ωB97M-V//PBE0-D3(BJ) in PySCF predicts that the gas-phase reaction MoHCp(CO)3 → MoCp(CO)3 + H (remark: not checked against measurements) has a reaction enthalpy at 298 K of 282.1 kJ/mol.
ωB97M-V/C-PCM//B3LYP-D4 gives the aqueous cleavage of the Si-O bond of SiH(SiH3)2-OH (a cluster model of silicon) by HF2⁻ (3 further explicit waters, etchant at 1 mol/L, associative path) (remark: this method missed its lab check) a Gibbs energy barrier at 25 °C (largest rise from the reactants or any minimum reached first) of 52.3 kJ/mol and a log10 of the Eyring rate per bond in s⁻¹ (25 °C, 1 mol/L of etchant) of 3.6.